Calculated properties

monoclinic Na2BiSbO4 (100) (space group C2, monoclinic), t_film = 5.9 Å by PBE => mean distance to the nearest neighbour 2.106 Å, distance between the film's outermost nuclei 4.833 Å, shortest distance between two atoms 1.990 Å
cubic Ti6AlTlN2 (space group Fm-3m, cubic) by PBE (remark: doubtful) => density of states within about 0.4 eV of the Fermi level 1.036 states/eV per atom
orthorhombic PtRu2GaAl2 (100) (space group Cmmm, orthorhombic), t_film = 6.4 Å by PBE => work function 4.77 eV
AgSbTe2 (space group R-3m) by PBEsol => density of states within about 0.2 eV of the Fermi level 0.267 states/eV per atom, mean Fermi velocity 7.177 10⁵ m/s
orthorhombic GeS (space group Pnma) by vdW-DF-C09 => calculated band gap 0.76 eV; vs measured: band gap = 1.77 eV (B16)
rhombohedral Co3Ge2Se2 (space group R-3m, rhombohedral) by r²SCAN (remark: doubtful: it includes the strain energy of another functional's geometry) => energy of formation 0.03 eV/atom
cubic MnFe (space group Pm-3m, cubic) by PET-OMat-S (machine-learned potential) => volume 11.1 Å³/atom
hexagonal NbWMo2S8 (space group P-6m2, hexagonal) by optB88-vdW => bulk modulus 61 GPa